Calculated properties

At the r²SCAN level, TbScGe [I4/mmm] (remark: 4f moments left out) shows a logarithmic volume derivative of the magnetic moment of 0.04 and a B of 76.1 GPa. At the r²SCAN level, ordered Rb0.5Na0.5ZnF3 [P4/mmm] shows an energy separation ΔE to the next valence band of 0.00 eV. According to r2SCAN+rVV10, C30H40Br2O2S2 [P-1] has a formation energy of -0.12 eV per atom. At the r²SCAN level, Pt2LaSb [Pnma] shows a formation energy of -1.03 eV per atom. According to r2SCAN+rVV10, C3H3N5O4 [P21/c] has an energy above the ground-state hull of 630 meV/atom, a cohesion energy of 4.45 eV per atom and a crystallographic density Dx of 1.89 g/cc. At the r2SCAN + spin-orbit coupling level, Rb2NaTlP2 [Ibam] shows a SOC-induced valence-band spin splitting of 0.00 meV, a VB spin-splitting coefficient α of 0.00 eV Å, a conduction-band spin splitting of 0.00 meV and a spin-splitting strength α in the conduction band of 0.00 eV Å. According to r²SCAN, AgCuPt2 [R-3m] has an ε2^inter(0.5 eV) of 42, an ε2^inter(0.75 eV) of 44, an ε2^inter(1 eV) of 36, an ε2^inter(1.25 eV) of 26, an ε2^inter(1.5 eV) of 20 and an ε2^inter(2 eV) of 15. At the r²SCAN level, Al3Ir2Ba2 [C2/m] shows a ħω_p of 2.95 eV, a r.m.s. Fermi speed of 4.18 ×10⁵ m/s, a ρ0λ product of 25.6 ×10⁻¹⁶ Ω m², a minimum plasma frequency of 2.40 eV, a maximum Drude plasma frequency of 3.68 eV and a ρλ along the most favorable axis of 18.0 ×10⁻¹⁶ Ω m². According to r²SCAN, GaNbMn2 [Fm-3m] has a partial DOS of Mn 3d states at EF per eV and Mn atom of 0.59, a partial DOS of Nb 4d states at EF per eV and Nb atom of 0.65, a partial DOS of Ga 4s states at EF per eV and Ga atom of 0.019 and a partial DOS of Ga 4p states at EF per eV and Ga atom of 0.25. According to r²SCAN, IrNiCo [Imm2] has an average QTAIM atomic volume of Co of 10.0 Å3, an average QTAIM atomic volume of Ni of 10.2 Å3 and an average QTAIM atomic volume of Ir of 16.1 Å3. According to HSE06, C2H18N18 [P-1] has a theoretical direct gap Eg^dir of 3.39 eV and a theoretical band-gap energy (incl. SOC) of 3.37 eV. At the r²SCAN level, YAgAu2Ga2 [P-3m1] shows an average QTAIM atomic volume of Y of 15.5 Å3, an average QTAIM atomic volume of Ag of 17.5 Å3, an average QTAIM atomic volume of Au of 25.0 Å3 and an average QTAIM atomic volume of Ga of 15.7 Å3.